corundum-type Ga2O3, Ge substituting for Ga, dopant: Ge, 12.5% by GGA-PBE => lattice constant a 5.106 Å, lattice constant c 13.76 Å, mean distance from the doped site to its 6 nearest neighbours 2.055 Å, change in volume per atom 2.453 %